DFT results

compound  space group  system  functional  volume per atom [Å^3/atom]
ordered AlP$_{0.5}$Sb$_{0.5}$  R3m  -3% [0001] uniaxial strain  revPBE  25
TiSiO$_{4}$ (titanium orthosilicate)  P2/c  under 16 GPa  rigid-ion Morse (force field)  10
Eu$_{2}$PtAu  Fm-3m  +1.2% equibiaxial strain in (001)  SevenNet-l3i5 (machine-learned potential)  25
In$_{3}$P$_{2}$As  Imm2  -  GFN1-xTB (tight binding)  27
ordered Hf$_{0.5}$Zr$_{0.5}$N  P4/mmm  +3% equibiaxial strain in (001)  SevenNet-l3i5 (machine-learned potential)  12
Sr3Co8Al  P63/mmc  -  DFT (PBE)  17
Ni$_{4}$Cu$_{3}$Sn$_{7}$  P3m1  -  DFT (PBEsol)  19
RuHfPb2O6  #87  (110)-plane biaxial strain: +1.2%  DFT (PBEsol)  13
HfMo2CN2  P3m1  -  DFT (PBEsol)  11
Cu2AuSn  Fm-3m  -  WC  16
TiNbCoAl$_{3}$  Amm2  -  DFT (PBE)  15
ZrSi$_{3}$Ge$_{4}$  Pmm2  -  PET-OMAD-S (machine-learned potential)  23